a-SiO2 (4.1 OH/nm²), reaction OH* + tBuCOOH → O2CtBu* + H2O (tBuCOOH = pivalic acid), A = 1.45 nm² per cell by ωB97M-V//r2SCAN+rVV10 (remark: not checked against measurements; one patch of a glass that a learned potential made; the slab has a lower form) → reaction energy (from the separated reactants to the adsorbed products) -0.51 eV, reaction energy (from the separated reactants to the separated products) -0.20 eV, desorption energy of the gaseous product 0.30 eV
amorphous form of InGaZnO4, O atom (bonded to 2 In and 1 Ga; 3.25 Å from the defect) at an O vacancy holding two H (charge +2; as one H on metal and a hydroxyl; the missing O was bonded to 2 In and 1 Zn; nearest metals In at 2.0 Å, In at 2.3 Å, Zn at 2.7 Å, Ga at 3.4 Å and Ga at 3.6 Å) by LAK on r2SCAN geometries (remark: such values missed their lab check; a learned potential made the glass; the structure isn't a minimum in HSE06) → quadrupole coupling C_Q of ¹⁷O 4.15 MHz